the reaction Ir(Cp)* → Ir* + (Cp)* on Ir(111) / harmonic transition-state theory on rev-vdW-DF2 (remark: this method missed its lab check on barriers; DFT didn't follow the whole path) / log10 of the forward rate constant in s⁻¹ (200 °C) -0.8 / log10 of the forward rate constant in s⁻¹ (300 °C) 1.2 / log10 of the forward rate constant in s⁻¹ (400 °C) 2.6 / log10 of the backward rate constant in s⁻¹ (300 °C, per site at unit coverages) 7.8
gas-phase dissociation WCpH → WH + Cp / B2GP-PLYP-D3(BJ)//ωB97X-D3(BJ) (remark: not checked against measurements) / bond dissociation energy at 0 K 4.46 eV
monoclinic gallia, defect pair of titanium substituting for gallium and carbon substituting for oxygen, charge +1, at a 3-fold site of O and a 6-fold site of Ga, Cs symmetry, atom: the defect's C, with 1 O, 2 Ga and 1 Ti as neighbours / HSE06 at r2SCAN's lattice / single-atom (Einstein) wavenumber (stiffest axis, with all other atoms held) 751 cm-1
S_Al at the Σ5 (310)[001] STGB of CsCl-type IrAl, solute concentration at the boundary of 1 atom/0.85 nm² / GGA-PBEsol (remark: not checked against measurements) / Rice-Wang change in the work of separation per solute atom (negative if embrittling) (solute at its most stable site on either fracture surface) -1.75 eV
vanadium in No. 229, (110)-oriented single crystal, current in the (110) plane at 90° to [1-11], completely diffuse boundary scattering at the surfaces / r2SCAN + a Boltzmann size-effect model (remark: the mean free path is too short for Boltzmann transport to be reliable) / thin-film resistivity at 295 K (5 nm thick) 32.8 μΩ cm / thin-film resistivity at 295 K (10 nm thick) 31.1 μΩ cm / thin-film resistivity at 295 K (20 nm thick) 30.2 μΩ cm
N dangling bond (backed by two Si) near the interface of Si3N4 on the polar faces of GaN, 3.3 Å into the amorphous Si3N4 from interface 2, the N face, (000-1), of GaN against Si3N4, total charge 0, reaction: N• + H2 → N-H + H / HISS (remark: one path at one site in one model; the released atom ends up bonded, not free; not checked against measurements) / energy of the initial state relative to the neutral dangling bond alone and H2 in the gas 0.28 eV / reaction energy from separated reactants to separated products 0.01 eV
process HF + GeHF2(GeH3) → GeHF3 + GeH4 in the aqueous phase, un-ionized molecules at 1 M in pure water, without explicit solvation / ωB97M-V/SMD//B3LYP-D4 (remark: checked against only a few measurements; the continuum hydrates HF too weakly) / Gibbs energy of reaction at 25 °C -27.1 kJ/mol / electronic energy of reaction -17.8 kJ/mol
amorphous SiO2 surface with an OH density of 4.1 nm⁻², etch step (*O)3Si(OH) + HF(g) → (*O)2SiF(OH) + *OH (HF breaking the Si-O back bond), initial first coordination shell of one Si: four O neighbors at 1.60, 1.63, 1.64, 1.64 Å, in-plane cell area 1.45 nm² / HSE06-D3(BJ)//r2SCAN+rVV10 (remark: r2SCAN+rVV10 missed its lab check on barriers; a higher saddle may lie on the way; one patch of a glass that a learned potential made; one site of one small amorphous model; the surface is metastable, as it has a lower form) / activation barrier (from the adsorbed state) 1.37 eV / transition-state energy (relative to the separated reactants) 0.81 eV / reverse barrier 1.91 eV
the gas-phase reaction RuO4 + HOSiH2OSiH2OH → RuO3(OSiH2OSiH2OH)(OH), second reactant: a molecular model of a pair of neighbouring silanols; surface modeled: silica / r2SCAN-D4//ωB97X-D3(BJ) (ωB97X-V for some structures) (remark: not checked against measurements; the new group bends back onto the metal, which a surface may not allow; a species has a lower, rearranged form) / reaction enthalpy at 298 K 68.3 kJ/mol
O vacancy near the interface of monoclinic HfO2(001) on amorphous SiO2, distance to interface 1 = 0.6 Å, in a-SiO2, nearest neighbors 1 × Hf, 1 × Si / HISS (remark: one site in one model; the same calculation in HSE06 missed its lab check) / effective correlation energy U (charge +1) -1.55 eV / effective correlation energy U (charge 0) 2.16 eV / effective correlation energy U (charge -1) 0.73 eV
Si(100)-(2×1), with one H on each dimer atom, reaction PH3 → PH2* + H* (opening one of the surface's Si-Si bonds), 1.18 nm² cell, gas at 10 Pa / transition-state theory on optB88-vdW//r2SCAN+rVV10 (remark: r2SCAN+rVV10 missed its lab check on sticking probabilities; the product can fall back, so it assumes a further step that takes 1 s) / log10 of the net rate per site in s⁻¹, ignoring competing reactions (150 °C) -13.7 / log10 of the net rate per site in s⁻¹, ignoring competing reactions (250 °C) -10.9 / log10 of the net rate per site in s⁻¹, ignoring competing reactions (350 °C) -9.0 / log10 of the net rate per site in s⁻¹, ignoring competing reactions (450 °C) -8.6
cobalt in No. 194, N in an interstitial site at an edge ⟨a⟩ dislocation on the prismatic plane, Burgers vector b = 1/3⟨11-20⟩, dislocation line ∥ [0001], glide plane (1-100), defect spacing along the line 8.2 Å / RPBE / distance from N to its nearest atom (at the core) 1.85 Å / Löwdin charge of N (at the core) -0.98 e / Hirshfeld moment of N (at the core) 0.02 μB / distance of its best site from the core's centre 2.6 Å / excess Voronoi volume of its best site in the clean core 8.2 %
O-site vacancy in amorphous quaternary In–Ga–Zn–O, In:Ga:Zn = 1:3:2, realization no. 3 of the 168-atom cell / HSE06 (relaxed in HSE06) + transition-state theory with r2SCAN prefactors (remark: a learned potential made the glass; not checked against measurements) / log10 of the defect's diffusivity in cm²/s (at 100 °C, Fermi level at the conduction band minimum, with trapping at charge 0) -27.0 / log10 of the defect's diffusivity in cm²/s (at 200 °C, Fermi level at the conduction band minimum, with trapping at charge 0) -21.5 / log10 of the defect's diffusivity in cm²/s (at 300 °C, Fermi level at the conduction band minimum, with trapping at charge 0) -18.0 / log10 of the defect's diffusivity in cm²/s (at 400 °C, Fermi level at the conduction band minimum, with trapping at charge 0) -15.5
isolated system of one neutral beryllium atom and one neutral zinc atom, lowest-lying state found, classical elastic scattering, repulsive part of the interaction, vs. relative kinetic energy / scalar-relativistic MP2 (remark: not checked against measurements; less sure, as one determinant describes the pair poorly) / momentum-transfer cross section (at 100 eV) 1.80 Å² / momentum-transfer cross section (at 300 eV) 0.951 Å² / momentum-transfer cross section (at 1000 eV) 0.397 Å² / momentum-transfer cross section (at 3000 eV) 0.156 Å²
gaseous Fe(CO)3(NH3), name: amminetricarbonyliron / PBE0-D3(BJ)//ωB97X-D3(BJ) (remark: not checked against measurements) / vertical ionization energy 7.07 eV / vertical electron affinity 0.34 eV / adiabatic electron affinity 0.63 eV / anion vertical detachment energy 1.12 eV
Ni(C2H4)(g) dissociating to Ni(g) and C2H4(g) / CCSD(T)//ωB97X-D3(BJ) (remark: not checked against measurements; some of this molecule's thresholds have a large triples correction) / bond dissociation energy at 0 K 1.63 eV
bulk GaAs (F-43m) in which 1.56% of the gallium sites are occupied by cadmium (impurity density 3.4×10²⁰ cm⁻³), non-SOC calculation, ordered array of neutral impurities, host at its undoped r2SCAN lattice constants / LAK on r2SCAN geometries (remark: not checked against measurements) / band velocity relative to the undoped band's (corrected for the array's band folding, at the Fermi surface) 0.93 / spectral weight kept by the unfolded band (at the Fermi surface) 84 % / share of the band on Cd (at the Fermi surface) 3.3 % / share of the band on the replaced atom before doping (at the Fermi surface) 0.4 %
ZnF2(110) with one added ZnF2 unit, reaction Zn(hfac)* + F* + Hhfac(g) → Zn(hfac)2* + HF(g) at the added Zn atom (originally bonded to 5 F), 1.65 nm² cell / ωB97M-V//r2SCAN+rVV10 (remark: not checked against measurements) / reaction energy of the ligand's uptake -0.58 eV
gas-phase reaction GeF4(NMe3) → GeF4 + NMe3 / CCSD(T)//PBE0-D3(BJ) (remark: not checked against measurements) / bond dissociation enthalpy at 298 K 94.6 kJ/mol
gas-phase dissociative ionization e⁻ + MoO2Cl(OMe) → MoO2(OMe) + Cl⁺ + 2 e⁻ / CCSD(T)//ωB97X-D3(BJ) (remark: not checked against measurements; some of this molecule's thresholds have a large triples correction) / thermochemical threshold energy at 0 K 17.19 eV
LaF3(0001), reaction La* + 3 F* + CH3CN(g) → La vacancy + LaF3(CH3CN)(g) at a top La atom (originally bonded to 9 F), 1.33 nm² cell / ωB97M-V//r2SCAN+rVV10 (remark: not checked against measurements) / overall reaction energy per atom removed 5.58 eV
transition state 3 of the Si(OH)3-OSi(OH)3 + OH⁻ reaction in water (Si–O scission pathway, cluster model of SiO2), 6 further explicit waters, etchant at 1 mol/L, associative path; at this point: Si-O breaks / ωB97M-V/SMD//B3LYP-D4 / Si-O Wiberg bond order (bond to the leaving group) 0.23 / intrinsic atomic orbital charge on the central Si 1.89 e / intrinsic atomic orbital charge on the leaving O -1.06 e
Ge substitutional at the Se site of freestanding single-layer InSe / HSE (remark: such sites, shapes and spins missed their lab check) / net spin moment (charge +2) 0.0 μB / distance from the Ge atom to its nearest neighbour, In (charge +2) 2.56 Å / Bader charge of the Ge atom (charge +2) -0.50 e / net spin moment (charge +1) 1 μB / distance from the Ge atom to its nearest neighbour, In (charge +1) 2.55 Å / Bader charge of the Ge atom (charge +1) -0.47 e
monoclinic (P21/c) HfO2 with Ba on 3.12% of the cation sites and compensating vacancies on 1.56% of the O sites, clamped to the polar phase's (111) plane at +3% biaxial strain, in its own lowest orientation, one quasi-random Hf31BaO63 cell / r²SCAN (remark: not checked against measurements) / energy relative to the polar Pca21 film -48.2 meV per formula unit